First-principles data

Si(100)-(2×1), with one H on each dimer atom, band of the symmetric Si-Cl stretch of Cl bonded to Si (mixed with the motion of the slab's own bonds; Si-Si stretch of Si bonded to three Cl and Si; one mode per cell) at the reacting site after the step Si-H* + SiCl4 → Si-SiCl3* + HCl, 1.2 nm² cell by rev-vdW-DF2 (remark: the product may have lower forms) => average interatomic distance in the bonds that stretch 2.067 Å
hydroxylated (-111)-oriented monoclinic HfO$_2$ surface with 2.3 × 10¹⁴ terminal and 2.3 × 10¹⁴ bridging OH per cm², band of the Hf-O stretch of OH bonded to Hf (mixed with the torsion of OH bonded to Hf; one mode per cell) at the reacting site before the step O-H* + SiMe3Cl → O-SiMe3* + HCl, slab model with a cell area of 1.3 nm² by PBEsol => average interatomic distance in the bonds that stretch 2.049 Å
α-Al$_2$O$_3$(0001) (hydroxylated, bridging OH: 15.3 nm⁻²), band of the symmetric C-H stretch of CH3 bonded to Si (3 modes per cell) at the reacting site after the step O-H* + SiMe3Cl → O-SiMe3* + HCl, slab model with a cell area of 1.4 nm² by HSE06-D3(BJ) (remark: the product may have lower forms) => average interatomic distance in the bonds that stretch 1.094 Å
NH$_2$/NH-terminated β-Si$_3$N$_4$(0001) (6.0 NH$_2$ nm⁻², 6.0 NH nm⁻²), band of the N-H stretch of weakly hydrogen-bonded NH bonded to two Si (2 modes per cell) at the reacting site before the step N-H* + Si(nPr)Cl3 → N-Si(nPr)Cl2* + HCl, slab model with a cell area of 1.5 nm² by r2SCAN+rVV10 => average interatomic distance in the bonds that stretch 1.021 Å, Cartesian harmonic force constant k coupling the two atoms along their bond 38.1 eV/Å², H···N hydrogen-bond length 2.24 Å
(101) surface of α-cristobalite SiO$_2$ with 4.9 Q³ silanols/nm², band of the O-H stretch of weakly hydrogen-bonded OH bonded to Si (the higher in wavenumber of 2 such; one mode per cell) at the reacting site after the step Hf-O-H* + ZrCl4 → Hf-O-ZrCl3* + HCl (earlier: HfCl4 binds at O-H and loses Cl as HCl, then H2O replaces the grafted group's Cl with OH, releasing HCl (three times)), slab model with a cell area of 1.6 nm² by r2SCAN+rVV10 (remark: the product may have lower forms) => average interatomic distance in the bonds that stretch 0.968 Å, Cartesian harmonic force constant k coupling the two atoms along their bond 46.6 eV/Å², H···Cl hydrogen-bond length 2.42 Å
otherwise H-terminated Ge(110), band of the Ge-P stretch of PH2 bonded to Ge (mixed with the motion of the slab's own bonds; one mode per cell) at the reacting site after the step PH3(g) → PH2* + H* (at two bonded surface atoms (bare Ge and bare Ge)), slab model with a cell area of 1.4 nm² by rev-vdW-DF2 (remark: the product may have lower forms) => average interatomic distance in the bonds that stretch 2.365 Å
bare AlN(10-10), band of the Mo-N stretch of N bonded to two Al and Mo (one mode per cell) at the reacting site after the step MoO2Cl2 → MoO2Cl* + Cl*, 0.9 nm² cell by r2SCAN+rVV10 (remark: the product may have lower forms) => average interatomic distance in the bonds that stretch 1.827 Å, Cartesian harmonic force constant k coupling the two atoms along their bond 26.8 eV/Å², fraction of the band's vibrational character from the assigned motion 57 %
otherwise H-covered 4H-SiC(11-20), band of the Si-H stretch of SiH3 bonded to C (the higher in wavenumber of 2 such; one mode per cell) at the reacting site after the step SiH4(g) → SiH3* + H* (at two bonded surface atoms (bare Si and bare C)), 1.1 nm² cell by r2SCAN+rVV10 (remark: the product may have lower forms) => average interatomic distance in the bonds that stretch 1.472 Å, Cartesian harmonic force constant k coupling the two atoms along their bond 17.4 eV/Å²
Al(111) with no preadsorbed species, band of the Al-Cl stretch of Cl bonded to Al and Mo (mixed with the motion of the slab's own bonds; 3 modes per cell) at the reacting site after the step MoOCl4 → MoOCl3* + Cl*, slab model with a cell area of 1.1 nm² by PBEsol (remark: the product may have lower forms) => average interatomic distance in the bonds that stretch 2.326 Å